Simulation summary

Calculations on Mn$_{3}$Fe (#221) with DFT-PBEsol yield a DOS near E$_{F}$ (about ±0.2 eV) of 1.490 states/eV per atom, an average Fermi velocity of 3.141 10⁵ m/s, a modulus of rigidity (Hill average) of 153.8 GPa, a VRH-averaged elastic modulus E of 396.8 GPa, an elastic constant C$_{11}$ of 443.4 GPa and an elastic constant C$_{12}$ of 249.8 GPa.